Simulation summary

[PBEsol ΔSCF on r²SCAN geometries] Si, (Sn_Si + N_i) complex, charge +1, atom: Sn with 5 Si at 2.55 to 3.22 Å, part of the defect (remark: such values missed their lab check, which had only other elements; one k-point can split like atoms by about 0.3 eV): Sn 3d core-level binding energy shift relative to substitutional Sn on the Si site in charge state 0 = 0.54 eV
[r²SCAN ΔSCF] rutile SnO2, Zr_Sn center, charge 0, atom: Sn with 6 O at 2.05 to 2.07 Å, 3.7 Å from the defect (remark: such values missed their lab check, which had only other elements): ΔE_B(Sn 3d) relative to the perfect crystal = -0.01 eV, Sn 3d BE shift due to initial-state effects, relative to the perfect lattice = -0.01 eV, final-state contribution to the Sn 3d core-level shift relative to the perfect crystal = 0.00 eV